We ran PET-OMat-S (machine-learned potential) on FePtNi2 (Pmma) (-2.4% uniaxial strain along [100]) and found that its energy relative to the unstrained cell is 6.414 meV/atom and its uniaxial stress, positive in tension is -7.147 GPa.

When GeSSe (P3m1) (-2.4% biaxial strain in the (0001) plane) is calculated with SevenNet-l3i5+D3(BJ) (machine-learned potential), the energy relative to the unstrained cell is 11.03 meV/atom and the mean in-plane stress, positive in tension is -3.786 GPa.

When HfSnO4 (Cmmm) (-0.5% uniaxial strain along [001]) is calculated with PET-OMat-S (machine-learned potential), the energy relative to the unstrained cell is 0.326 meV/atom and the uniaxial stress, positive in tension is -1.660 GPa.

We ran r²SCAN on In2KCSb (P4mm, #99) ((001) plane strained biaxially by -1.5%) and found that its energy relative to the unstrained cell is 1.397 meV/atom and its mean in-plane stress, positive in tension is -0.632 GPa.